| formula | space group | functional | result |
|---|---|---|---|
| trigonal Rb3Ca2MgCl9 | P-3m1 | r2SCAN+rVV10 | electrons per atom (filled shells, Rb 4p) 6.0; band centre from the valence band top (filled shells, Rb 4p) -8.71 eV; electrons per atom (filled shells, Cl 3p) 5.8; band centre from the valence band top (filled shells, Cl 3p) -1.17 eV |
| triclinic In7SnBi2 | P-1 | r2SCAN+rVV10 | electrons per atom (filled shells, In 5s) 1.3; band centre from the Fermi level (filled shells, In 5s) -4.92 eV; electrons per atom (filled shells, In 5p) 1.8; band centre from the Fermi level (filled shells, In 5p) -3.42 eV; electrons per atom (filled shells, Sn 5s) 1.6; band centre from the Fermi level (filled shells, Sn 5s) -6.64 eV |